With DFT-PBE, we obtain for Ga substituting for Si in SiC (I-4m2) (under -1.2% of biaxial strain in the (001) plane, 1 in 16) (remark: doubtful) a total spin moment per cell of 0.092 μ_B and a maximum local spin moment of 0.006 μ_B. Calculations on the point defect Mg_In (next to 3 As and 1 P) in In2GaPAs2 (No. 156) (site fraction 1/8) with DFT-r2SCAN (remark: doubtful: it includes the strain energy of another functional's geometry) yield a substitution energy of 0.0 eV. Calculations on an AgCrTe2(11-20) slab (No. 160) (4.1 Å thin film) with DFT-r2SCAN yield a magnetic moment of 0.8 μ_B/atom. Calculations on AlInN2 (No. 26) with r²SCAN+D3(BJ) (remark: doubtful: it includes the strain energy of another functional's geometry) yield an enthalpy of mixing ΔH_mix from the P63mc end members InN and AlN of 39.51 meV per atom. With MACE-MPA-0 (machine-learned potential), we obtain for a Mo4GaS8(001) slab (No. 216) (14.5 Å thin film) a γ_surf of 0.6 J m-2. With DFT (LDA), we obtain for Mg2Cd2CaZnO6 (No. 8) a me* of 0.23 mₑ. Calculations on the point defect N_i^{0} in epsilon-Ti2N (No. 136) (24-atom supercell) with DFT (LDA) yield a density of states within about 0.4 eV of the Fermi energy of 0.467 states/eV per atom. With DFT-PBEsol, we obtain for the (010) surface of InGaN2 (R-3m) (9.5 Å film) (remark: doubtful: it includes the strain energy of another functional's geometry) a γ_surf of 1.6 J m-2.